DFT results

crystal	space group	theory	theoretical band gap Eg [eV]
ScHgKS3	P21/m	r2SCAN+rVV10	2.01
Mo2BiTlO8	I222	r²SCAN	2.71